formula	symmetry	system	method	remark	result
alpha-Ga2O3	R-3c	H atom occupying an O lattice site (H_O), charge +1, no free-carrier scattering, 1e20 defects/cm³, 300 K, relaxation-time approximation	HSE06 (partly with r²SCAN force constants) + T-matrix and Boltzmann transport	the same calculation in r2SCAN missed its lab check on dopants that give free carriers; the defect's scattering is probably a little low	50% accumulation frequency of the lattice thermal conductivity 2.5 THz; cutoff phonon mean free path for 50% accumulation of κ_lat 58 nm
ScNiAl2	Cmcm	(100) top surface, current along [001], single crystal with fully diffuse surfaces	r²SCAN + a Boltzmann size-effect model	not checked against measurements; its bulk resistivity comes from a calculation that missed its lab check	square-wire resistivity at 295 K and 5 nm linewidth 69.1 uOhm cm; square-wire resistivity at 295 K and 10 nm linewidth 47.6 uOhm cm; square-wire resistivity at 295 K and 20 nm linewidth 36.1 uOhm cm
tetragonal (P42/nmc) HfO2 with Ti on 18.8% of the cation sites	-	stress-free, one quasi-random Hf26Ti6O64 cell	PBEsol	the same calculation in r2SCAN+rVV10 missed its lab check; the tetragonal cell is distorted, and is tetragonal only on average	total energy difference with respect to the polar Pca2_1 polymorph 26.4 meV per formula unit
a-InGaZnO4 model prepared by cooling at 270 K/ps	-	10 non-hydroxyl O atoms (those within 4 Å of the defect) at interstitial H (charge -1; as a hydroxyl; nearest metals Zn at 2.6 Å, Zn at 2.7 Å, Zn at 2.8 Å, In at 2.9 Å and In at 3.3 Å)	r2SCAN	not checked against measurements; a learned potential made the glass; metals trap two of the electrons, and in HSE06 such forms are almost never as stable as charge +1; includes a lasting rearrangement of the glass; without the cell's charged background, about 0.2 eV higher per unit of positive charge	average O 1s XPS binding-energy shift (initial-state approximation, referenced to the same atoms without the defect) -0.08 eV
Pt	Fm-3m	freestanding (100) thin film (t = 2.94 nm), 15 atomic layers	r²SCAN on rescaled PBEsol geometries	not checked against measurements	excess energy with respect to bulk at 0 K 0.133 eV atom⁻¹; energy relative to bulk, normalised to the nominal surface area (T = 0 K) 2.05 J/m²
Cu_2 cluster on fluorinated α-Al2O3(0001) (15.3 bridging F/nm²)	-	unreacted with the surface	HSE06+D3(BJ)//r²SCAN+rVV10	the same calculation in r2SCAN+rVV10 missed its lab check	energy of the heaped or upright form less the flat-lying form -0.02 eV
an O vacancy in amorphous In-Zn oxide (In:Zn = 1:1)	-	162-atom sample no. 2	HSE06 (relaxed in HSE06)	a learned potential made the glass; not checked against measurements	Em (long-range, from the deepest site), q = +2 1.27 eV
SiF* on Ir(211)	-	1.09 nm² cell	optB88-vdW//rev-vdW-DF2	-	adlayer energy of formation normalized per adsorbate, 0.9 adsorbates per nm², reference gases HF, SiH4 and H2 -3.89 eV; adlayer energy of formation normalized per adsorbate, 3.7 adsorbates per nm², reference gases HF, SiH4 and H2 -3.66 eV; adlayer energy of formation normalized per adsorbate, 4.6 adsorbates per nm², reference gases HF, SiH4 and H2 -3.58 eV; adlayer energy of formation normalized per adsorbate, 5.5 adsorbates per nm², reference gases HF, SiH4 and H2 -3.50 eV; adlayer energy of formation normalized per adsorbate, 7.3 adsorbates per nm², reference gases HF, SiH4 and H2 -3.29 eV; adlayer energy of formation normalized per adsorbate, 9.1 adsorbates per nm², reference gases HF, SiH4 and H2 -3.10 eV
P4mm BaTiO3(001) ferroelectric capacitor with RuO2-terminated SrRuO3(001) top and bottom electrodes in short circuit	-	17 cation planes thick, ending in BaO, cubic perovskite SrRuO3 strained to fit the film, abrupt single-domain model, with Sr in place of all the outermost cations at its top interface, polarized away from the top interface, at the interface that the polarization points toward	r²SCAN+rVV10	not checked against measurements	areal density of Ba(film)–Ru(electrode) contacts 25.4 per nm²; smallest interatomic separation between film-side Ba and electrode-side Ru 3.42 Å; avg. contact length, film Ba to electrode Ru 3.42 Å; areal density of Ba(film)–Sr(electrode) contacts 6.4 per nm²; smallest interatomic separation between film-side Ba and electrode-side Sr 3.93 Å; avg. contact length, film Ba to electrode Sr 3.93 Å
non-crystalline In–Ga–Zn oxide with [In]:[Ga]:[Zn] = 2:1:1	-	Ga atom (neighbours O at 1.79, 1.80 and 1.82 Å; nearest metal In at 2.96 Å; 1.85 Å from the defect) at an O vacancy (charge +1; the missing O was bonded to 2 In and 1 Ga; nearest metals Ga at 1.8 Å, In at 2.1 Å, In at 2.4 Å, In at 2.8 Å and Ga at 3.4 Å)	LAK on r²SCAN geometries	a learned potential made the glass; this form is never the stable one in HSE06	site-projected s spin magnetisation (PAW sphere) 0.015 electrons; p-orbital spin population in the atom's PAW sphere 0.045 electrons; spin-up minus spin-down d occupation in the atom's PAW sphere 0.017 electrons
trisilylamine adsorbed on α-cristobalite SiO2(101) with 4.9 single silanols per nm²	-	coverage 0.61 per nm², intact	ωB97M-V//r²SCAN+rVV10	the same calculation in r2SCAN+rVV10 missed its lab check	E_slab+ads − E_slab − E_ads,free -0.56 eV
bare (-111)-oriented monoclinic ZrO2 surface	-	ordered monolayer of the thiol C6H6S (R-SH → RS* + H*, R = phenyl, H* on a surface anion), 2.25 molecules per nm², 1 per cell	BEEF-vdW on rev-vdW-DF2 geometries	not checked against measurements	ΔE_rxn per molecule (vs uncoated surface + gas, negative if favourable) -1.39 eV
L12 Al3Sc Σ5 (210)[001] STGB containing Ag substituted for Sc	-	2.68 solute atoms per nm²	PBEsol + Landauer transport	the same calculation in r2SCAN missed its lab check on pure metals' clean boundaries; may not be converged	solute-induced increase in specific grain boundary resistance 0.86 fΩ m²; AR 2.34 fΩ m²; mean electron reflectivity 57.5 %; Landauer G/A 0.2458 ×10¹⁵ S/m²
4H-SiC	-	complex formed by a P atom occupying a C lattice site and N in an interstitial position (P_C–N_i), 4H polytype, charge 0, on the C site with 4 Si at 1.88 to 1.90 Å, atom: P with 4 Si at 2.13 to 2.16 Å, part of the defect	r²SCAN ΔSCF	such values missed their lab check, which had only other elements	ΔEB(P 2p) relative to P_Si (q = +1) -3.55 eV; initial-state P 2p binding-energy shift with respect to the P_Si defect with charge +1 -3.48 eV; core-hole screening contribution to the P 2p binding-energy shift with respect to substitutional P_Si with charge +1 -0.07 eV
reaction AlCl3(g) + SiH4(g) → Al(SiH3)Cl2(g) + HCl(g)	-	-	PW6B95-D3(BJ)//ωB97X-D3(BJ)	not checked against measurements	H(TS) − H(separated reactants) at 298 K on the singlet (S = 0) surface 149.4 kJ/mol
non-crystalline In–Ga–Zn oxide with [In]:[Ga]:[Zn] = 4:1:1	-	O atom (bonded to 2 In, 1 Ga and 1 Zn; 2.58 Å from the defect) at interstitial H (charge -1; as H on metal; nearest metals In at 1.8 Å, In at 2.5 Å, In at 2.9 Å, Zn at 3.3 Å and Zn at 3.5 Å)	LAK on r²SCAN geometries	such values missed their lab check; a learned potential made the glass; usually not the lowest form at this charge; includes a lasting rearrangement of the glass	¹⁷O quadrupole coupling constant (C_Q) -2.19 MHz
CCHOH* + O* → CCHO* + OH* on Ru(0001)	-	-	optB88-vdW//rev-vdW-DF2	not checked against measurements	ΔE_rxn (species adsorbed separately) 0.56 eV
SiH2(NEt2)2 adsorbed on bare anatase TiO2(101)	-	coverage 0.52 per nm², intact	ωB97M-V//r²SCAN+rVV10	not checked against measurements; partly dissociated, with a bond stretched by over 18%; at best metastable, as a reacted form is lower in r2SCAN+rVV10	E_slab+ads − E_slab − E_ads,free -1.37 eV
isolated neutral Zn–Rh diatomic system	-	lowest electronic state found, relative to the separate atoms	scalar-relativistic Hartree-Fock	not checked against measurements	energy relative to the separated atoms at R = 0.7 Å 601.0 eV; energy relative to the separated atoms at R = 0.8 Å 357.6 eV; energy relative to the separated atoms at R = 0.9 Å 222.9 eV; energy relative to the separated atoms at R = 1 Å 141.7 eV; energy relative to the separated atoms at R = 1.1 Å 91.03 eV; energy relative to the separated atoms at R = 1.2 Å 59.35 eV
gaseous Ni(vtms)(CO)2⁺	-	doublet, cation of: dicarbonyl(vinyltrimethylsilane)nickel	ωB97X-D3(BJ)	-	zero-point energy 4.675 eV
reaction Ru(chd)(CO)3* → Ru(chd)(CO)2* + CO* on Ru/Si-terminated CsCl-type RuSi(110)	-	chd: 1,3-cyclohexadiene	optB88-vdW//rev-vdW-DF2	the same calculation in rev-vdW-DF2 missed its lab check; DFT didn't follow the whole path; the saddle is mainly another motion than the bond's breaking	Ea from the adsorbed reactant 0.19 eV; Ea,app (from the gas-phase reactant) -0.53 eV
polar orthorhombic (Pca21) Hf0.5Zr0.5O2 with V on 6.25% of the cation sites and N on 3.12% of the anion sites	-	stress-free, one quasi-random Hf15Zr15V2O62N2 cell	HSE06	not checked against measurements	computed E_gap (counting any defect levels) 3.91 eV
isolated neutral Na–Sn diatomic system	-	lowest electronic state found, relative to the separate atoms	scalar-relativistic LDA	not checked against measurements; the basis may hold a barely bound electron too tightly	energy relative to the separated atoms at R = 0.2 Å 9909.5 eV
initially bare a-HfO2 with 2.5 HF adsorbed per nm²	-	removal of one surface atom as H2O(g), 1.20 nm² cell	r²SCAN+rVV10	not checked against measurements; a rebuilt layer, which a real surface needn't reach; an upper bound; one patch of a glass that a learned potential made	removal energy of the most easily removed site found, with surface species providing any ligands 2.36 eV